Calculated properties

[HSE06] CdSiSbAs (I212121): density = 5.191 g/cm³, mean distance to the nearest neighbour = 2.511 Å, lattice constant a = 6.063 Å, lattice constant b = 6.192 Å, lattice constant c = 11.49 Å, mean distance from Sb to its 2 nearest neighbours = 2.564 Å
[HSE06] CuAgCdSiS2Te2 (C2): density = 5.203 g/cm³, mean distance to the nearest neighbour = 2.386 Å, mean distance from Cu to its 4 nearest neighbours = 2.475 Å, mean distance from Ag to its 4 nearest neighbours = 2.674 Å
[PBEsol] La3Ni4In2 (C2/m): density = 7.868 g/cm³, mean distance to the nearest neighbour = 2.645 Å, lattice constant a = 10.04 Å, lattice constant b = 4.385 Å, lattice constant c = 8.488 Å, β of the conventional cell = 95.69 °
[r2SCAN] Ag5Au3 (Pmm2): density = 13.48 g/cm³, mean distance to the nearest neighbour = 2.897 Å, lattice constant a = 2.918 Å, lattice constant b = 5.835 Å, lattice constant c = 8.174 Å, mean distance from Au to its 11 nearest neighbours = 2.912 Å
[r2SCAN] La2Co2B3C (P1): density = 6.238 g/cm³, mean distance to the nearest neighbour = 1.974 Å, lattice constant a = 3.988 Å, lattice constant b = 4.035 Å, lattice constant c = 7.440 Å, mean distance from C to its nearest neighbour = 1.484 Å
[r²SCAN+D3(BJ)] Hf3TaS2Te6 (P2/m): density = 7.650 g/cm³, mean distance to the nearest neighbour = 2.698 Å, lattice constant a = 9.341 Å, lattice constant b = 3.786 Å, lattice constant c = 9.491 Å, β of the conventional cell = 90.88 °
[PBEsol] Pu4SbP3 (Pm-3m): density = 10.41 g/cm³, mean distance to the nearest neighbour = 2.874 Å, lattice constant a = 5.748 Å, mean distance from Sb to its 6 nearest neighbours = 2.874 Å, mean distance from P to its 6 nearest neighbours = 2.874 Å
[HSE06] Al2Se3 (I4_1md): density = 3.461 g/cm³, mean distance to the nearest neighbour = 2.368 Å, lattice constant a = 7.088 Å, lattice constant c = 11.11 Å, mean distance from Al to its 4 nearest neighbours = 2.410 Å; vs expt.: Al2Se3 (defect wurtzite, P63mc): density = 3.91 g/cm³
[r2SCAN] BeCd4Se2S3 (C2): density = 4.929 g/cm³, mean distance to the nearest neighbour = 2.360 Å, lattice constant a = 12.75 Å, lattice constant b = 5.814 Å, lattice constant c = 9.062 Å, β of the conventional cell = 134.4 °
[r2SCAN] Hf6Nb6Sn3Si (R-3): density = 10.67 g/cm³, mean distance to the nearest neighbour = 2.703 Å, lattice constant a = 7.658 Å, lattice constant c = 18.50 Å, mean distance from Si to its 12 nearest neighbours = 2.910 Å, mean distance from Sn to its 12 nearest neighbours = 3.051 Å
[PBEsol] ZnCdV2O7 (C2): density = 4.566 g/cm³, mean distance to the nearest neighbour = 1.786 Å, lattice constant a = 6.769 Å, lattice constant b = 8.719 Å, lattice constant c = 4.953 Å, β of the conventional cell = 103.0 °
[r²SCAN+D3(BJ)] HfZrTiSnS8 (P2/m): density = 4.393 g/cm³, mean distance to the nearest neighbour = 2.501 Å, lattice constant a = 6.246 Å, lattice constant b = 3.591 Å, lattice constant c = 11.68 Å, β of the conventional cell = 90.58 °
[r2SCAN] Ta5Ti6NbAl12 (I4/mmm): density = 6.816 g/cm³, mean distance to the nearest neighbour = 2.816 Å, lattice constant a = 3.983 Å, lattice constant c = 49.41 Å, mean distance from Nb to its 12 nearest neighbours = 2.865 Å, mean distance from Ta to its 12 nearest neighbours = 2.861 Å
[r2SCAN] MgTiOs2 (Cmmm): density = 12.68 g/cm³, mean distance to the nearest neighbour = 2.656 Å, mean distance from Ti to its 8 nearest neighbours = 2.633 Å
[r2SCAN] Al3Sb2As (Cmcm): density = 5.106 g/cm³, mean distance to the nearest neighbour = 2.702 Å, lattice constant a = 12.11 Å, lattice constant b = 6.936 Å, lattice constant c = 6.183 Å, mean distance from As to its 6 nearest neighbours = 2.659 Å
[r2SCAN] Cr12Sn3Si (Fm-3): density = 8.085 g/cm³, lattice constant a = 9.391 Å, mean distance from Si to its 12 nearest neighbours = 2.513 Å, mean distance from Sn to its 12 nearest neighbours = 2.664 Å
[r2SCAN] AgAu3C4N4S4 (P1): density = 5.012 g/cm³, mean distance to the nearest neighbour = 1.499 Å, lattice constant a = 6.074 Å, lattice constant b = 6.183 Å, lattice constant c = 8.319 Å, mean distance from Ag to its nearest neighbour = 2.084 Å
[r²SCAN+D3(BJ)] TaTiVSnS8 (P2/m): density = 4.481 g/cm³, mean distance to the nearest neighbour = 2.445 Å, lattice constant a = 6.061 Å, lattice constant b = 3.460 Å, lattice constant c = 11.57 Å, β of the conventional cell = 90.38 °
[r2SCAN] InAl2GaAs2Sb2 (Cm): density = 4.810 g/cm³, mean distance to the nearest neighbour = 2.543 Å, lattice constant a = 15.72 Å, lattice constant b = 4.254 Å, lattice constant c = 7.347 Å, β of the conventional cell = 117.4 °
[r2SCAN] Ag3Ga2AlSeS5 (P1): density = 4.610 g/cm³, mean distance to the nearest neighbour = 2.351 Å, lattice constant a = 5.785 Å, lattice constant b = 5.788 Å, lattice constant c = 16.20 Å, mean distance from Se to its 4 nearest neighbours = 2.529 Å
[r²SCAN+D3(BJ)] Ti3Se5Te (P31m): density = 5.381 g/cm³, mean distance to the nearest neighbour = 2.558 Å, lattice constant a = 6.188 Å, lattice constant c = 6.197 Å, mean distance from Se to its 3 nearest neighbours = 2.548 Å
[r2SCAN] Mo3GaB3 (Imm2): density = 8.111 g/cm³, mean distance to the nearest neighbour = 2.158 Å, lattice constant a = 3.065 Å, lattice constant b = 3.097 Å, lattice constant c = 16.82 Å, mean distance from B to its 2 nearest neighbours = 1.962 Å
[HSE06] K4TlInCl6 (C2/m): density = 2.912 g/cm³, mean distance to the nearest neighbour = 3.171 Å, lattice constant a = 7.821 Å, lattice constant b = 13.61 Å, lattice constant c = 7.822 Å, β of the conventional cell = 109.4 °
[r2SCAN] Co2RhNiAgAl5 (Amm2): density = 6.838 g/cm³, mean distance to the nearest neighbour = 2.468 Å, lattice constant a = 2.901 Å, lattice constant b = 4.174 Å, lattice constant c = 20.95 Å, mean distance from Ni to its 8 nearest neighbours = 2.521 Å
[PBEsol] Co2Rh4Ni5 (P-1): density = 10.63 g/cm³, mean distance to the nearest neighbour = 2.477 Å, lattice constant a = 4.429 Å, lattice constant b = 5.659 Å, lattice constant c = 5.704 Å, mean distance from Rh to its 12 nearest neighbours = 2.563 Å
[HSE06] Ba5S4Te (I4/m): density = 4.472 g/cm³, mean distance to the nearest neighbour = 3.163 Å, lattice constant a = 10.32 Å, lattice constant c = 6.573 Å, mean distance from S to its 6 nearest neighbours = 3.247 Å
[PBEsol] Ir2PtAl2Co (I4/mmm): density = 14.33 g/cm³, mean distance to the nearest neighbour = 2.590 Å, lattice constant a = 4.025 Å, lattice constant c = 19.81 Å, mean distance from Al to its 12 nearest neighbours = 2.680 Å, mean distance from Co to its 12 nearest neighbours = 2.694 Å
[r2SCAN] Sn7SiC4Ge4 (Cm): density = 5.976 g/cm³, mean distance to the nearest neighbour = 2.230 Å, lattice constant a = 12.69 Å, lattice constant b = 7.753 Å, lattice constant c = 9.225 Å, β of the conventional cell = 132.8 °
[r2SCAN] Pd6TeS5 (R32): density = 7.433 g/cm³, mean distance to the nearest neighbour = 2.498 Å, lattice constant a = 6.440 Å, lattice constant c = 17.29 Å, mean distance from Te to its 6 nearest neighbours = 2.675 Å, mean distance from S to its 6 nearest neighbours = 2.574 Å
[r2SCAN] Ti4CoNiAl5 (Pm): density = 4.382 g/cm³, mean distance to the nearest neighbour = 2.506 Å, lattice constant a = 6.799 Å, lattice constant b = 2.969 Å, lattice constant c = 8.360 Å, β of the conventional cell = 94.39 °
[PBEsol] Mg3Au2InGe3 (Cm): density = 7.348 g/cm³, mean distance to the nearest neighbour = 2.654 Å, lattice constant a = 12.00 Å, lattice constant b = 3.944 Å, lattice constant c = 8.493 Å, β of the conventional cell = 115.9 °
[r2SCAN] BaSrGe2N4 (I-4): density = 5.842 g/cm³, mean distance to the nearest neighbour = 2.080 Å, lattice constant a = 5.740 Å, lattice constant c = 7.355 Å, mean distance from Ge to its 4 nearest neighbours = 1.882 Å